Zn2STe in P-4m2 (+1.5% (001) biaxial strain) was studied in GGA-PBEsol, where its volume equals 23.6 Å³/atom.